Calculated properties

formula, symmetry, case, functional, remark, result
MgZnSe2, R3m, "Mg vacancy, in the growth that favours it most", r2SCAN+rVV10 with HSE06 band edges, -, charge-state +3 formation energy (EF at the VB maximum) 1.31 eV; charge-state +2 formation energy (EF at the VB maximum) 1.28 eV; charge-state 0 formation energy (EF at the VB maximum) 2.52 eV; charge-state -1 formation energy (EF at the VB maximum) 2.94 eV; charge-state -2 formation energy (EF at the VB maximum) 4.54 eV
cubic yttria, -, complex formed by a Si substitutional on Y and a Ca substitutional on Y (SiY–CaY), PBE0, -, "binding energy Eb (Ca_{Y} (q = -1) + Si_{Y} (q = +2) -> (Ca_{Y}-Si_{Y}) (q = +1), energy released on pairing) 0.84 eV; binding energy Eb (Ca_{Y} (q = -1) + Si_{Y} (q = +1) -> (Ca_{Y}-Si_{Y}) (q = 0), energy released on pairing) 0.47 eV; binding energy Eb (Ca_{Y} (q = -1) + Si_{Y} (q = -1) -> (Ca_{Y}-Si_{Y}) (q = -2), energy released on pairing) -0.18 eV"
Sc2S3, P-1, "S vacancy, site 2i at 0.35 0.22 0.38", DFT-HSE06, further charges may be stable, (+/2+) defect level above the top of the valence band 2.07 eV; (+/2+) defect level below the bottom of the conduction band 0.16 eV; (0/+) defect level above the top of the valence band 2.19 eV; (0/+) defect level below the bottom of the conduction band 0.04 eV
(101̄4)-oriented rhombohedral CaIn₂HfO₆ surface, #146, "top layer O, then O and O, from the bulk band edges", DFT-r2SCAN, -, conduction band minimum below the vacuum level 4.08 eV
diamond cubic silicon, #227, complex formed by a substitutional Bi atom and a substitutional Al atom (BiSi–AlSi), DFT-HSE06, -, total magnetic moment in charge state 0 0 μ_B
(023)-oriented orthorhombic strontium thiogallate surface, #66, "top layer a half-occupied layer of Ga₂S₂, then S", DFT-r2SCAN, -, calculated band gap at the surface 2.36 eV
trigonal AlGeSe₃, #162, -, r2SCAN+rVV10, -, electron affinity (EA) of a single layer 3.92 eV; layer thickness z_max − z_min from atomic coordinates 3.26 Å; layer strain upon isolation from the bulk 0.0 %; bulk layer spacing d 6.69 Å; shortest distance between atoms in adjacent layers 3.84 Å
Zn2HfO4, C2/m, "(100) surface, ending in Zn over O, from the bulk band edges", DFT-r2SCAN, -, conduction band minimum below the vacuum level 3.02 eV